Computed values

| Crystal | Space group | System | Theory | Remark | Result |
|---|---|---|---|---|---|
| IGZO | P2/m, no. 10 | Mn replacing Ga, Ga and Zn ordered in rows, charge +2, spin 1, about Cs symmetry, nucleus: Mn with 5 O at 1.67 to 2.09 Å, part of the defect and with the most spin | HSE06 | not checked against measurements | ⁵⁵Mn NQCC (eQV_zz/h) -53.2 MHz; ηQ 0.29 |
| beta-silicon nitride | - | Mn replacing Si, charge +1, spin 1, about Cs symmetry, nucleus: Mn with 4 N at 1.74 to 1.78 Å, part of the defect and with the most spin | DD-PBE0 on HSE06 geometries | not checked against measurements | ⁵⁵Mn NQCC (eQV_zz/h) -25.9 MHz |
| wurtzite gallium nitride | P6₃mc, no. 186 | Mn replacing Ga, charge -1, spin 5/2, about C3v symmetry, nucleus: Mn with 4 N at 2.07 to 2.08 Å, part of the defect and with the most spin | PBEsol on HSE06 geometries | not checked against measurements | ⁵⁵Mn NQCC (eQV_zz/h) 0.69 MHz |
| diamond cubic Si | Fd-3m | Mn on Si's site, charge -1, spin 2, about Cs symmetry, nucleus: Mn with 4 Si at 2.43 to 2.47 Å, part of the defect and with the most spin | DD-PBE0 on HSE06 geometries | not checked against measurements; may be spin-contaminated | ⁵⁵Mn NQCC (eQV_zz/h) 62.0 MHz |
| baddeleyite-type hafnium oxide | - | Mn replacing Hf, charge +2, spin 5/2, about C1 symmetry, nucleus: Mn with 6 O at 1.83 to 2.05 Å, part of the defect and with the most spin | HSE06 | not checked against measurements | ⁵⁵Mn NQCC (eQV_zz/h) 31.5 MHz; ηQ 0.40 |
| 4H-silicon carbide | P6₃mc, no. 186 | Mn replacing Si, 4H polytype, charge -2, spin 5/2, on the hexagonal site of Si, about C3v symmetry, nucleus: Mn with 4 C at 2.06 to 2.07 Å, part of the defect and with the most spin | PBEsol on HSE06 geometries | not checked against measurements | ⁵⁵Mn NQCC (eQV_zz/h) 2.96 MHz |